Calculated properties

Within rev-vdW-DF2//r2SCAN+rVV10, the reaction [C4H9S]* + Hf(OtBu)4 → OtBu* + [C4H9S]Hf(OtBu)3 (Hf(OtBu)4 = tetrakis(tert-butoxo)hafnium) at a full inhibitor layer of butanethiol (bound by BuSH + OH* → C4H9S* + H2O; 3.3 per nm²), less one molecule per cell, on amorphous HfO2 with 6.7 OH per nm² (1.19 nm² cell) (remark: not checked against measurements; in the adsorbed product the ligand only bridges to the surface; one patch of a glass that a learned potential made) is found to have a reaction energy from the separated reactants to the adsorbed products of 0.30 eV.
Within B2GP-PLYP-D3(BJ)//ωB97X-D3(BJ), the gas-phase dissociation MoCp2 → MoCp + Cp (remark: not checked against measurements) is found to have a bond dissociation energy (BDE) at 0 K of 5.70 eV.
A Zn atom (with a share of the trapped electrons; neighbours O at 1.89, 2.00 and 2.20 Å; nearest metal Ga at 2.35 Å; 4.73 Å from the defect) at interstitial H (charge -1; as a hydroxyl; nearest metals Zn at 2.4 Å, Zn at 2.4 Å, Zn at 2.4 Å, Ga at 2.9 Å and Zn at 2.9 Å) in gallium zinc oxide (amorphous, 1 Ga per 5 Zn) was studied in r²SCAN (remark: a learned potential made the glass; metals trap two of the electrons, and in HSE06 such forms are almost never as stable as charge +1), where its increase in s-electron count within the atomic sphere relative to the same atom without the defect equals 0.08.
Within transition-state theory on optB88-vdW//r2SCAN+rVV10, MoO2Cl2 adsorbed on a full inhibitor layer of butanal (bound by butanal → C4H7O* + ½ H2; 4.0 per nm²) on bare (110) face of tungsten (1.48 nm² supercell) (remark: not checked against measurements; with estimated vibrations) is found to have an Arrhenius desorption activation energy of the intact molecule at 400 °C of 1.23 eV, a log10 of the first-order rate constant for molecular desorption in s⁻¹ at 250 °C of 6.1, a log10 of the first-order rate constant for molecular desorption in s⁻¹ at 400 °C of 8.8 and a log10 of the first-order rate constant for molecular desorption in s⁻¹ at 550 °C of 10.5.
1/2[1-11](110) slip in Mo (Im-3m) (biaxially stretched by 2% in the plane) was studied in RPBE on r2SCAN geometries (remark: not checked against measurements), where its γ_us (normal relaxation only) equals 1388 mJ/m².
Within r2SCAN+rVV10, Ir on Pt's site beside a vacancy of Se in free-standing monolayer 1T-PtSe2 (remark: depends on the cell's size; a lower bound, as the guest's own compounds aren't counted; not checked against measurements) is found to have a formation energy of the neutral defect under Pt-rich conditions, with μ_Ir referenced to fcc Ir of 2.15 eV and a formation energy of the neutral defect under Se-rich conditions, with μ_Ir referenced to fcc Ir of 1.62 eV.
Within scalar-relativistic LDA, a neutral S atom interacting with a neutral Ag atom in vacuum (lowest electronic state found, relative to the separated-atom limit) (remark: not checked against measurements) is found to have a potential energy of interaction with the atoms 2 Å apart of -2.724 eV and a potential energy of interaction with the atoms 2.2 Å apart of -3.094 eV.
A gain peak (mostly the C-H stretch of CH3 bonded to N; the lower in wavenumber of 2 such) in the infrared difference spectrum (after less before, reacting groups only, field normal to the surface, 20 cm-1 line width) of the step N-H* + Hf(NMe2)4 → N-Hf(NMe2)3* + HNMe2 on AlN(10-10) with 1 ML NH2 atop surface Al and 1 ML H atop surface N (one per site) (cell area 0.9 nm²) was studied in r2SCAN+rVV10 (remark: noisy force constants; the product may have lower forms), where its harmonic wavenumber equals 2954 cm^-1.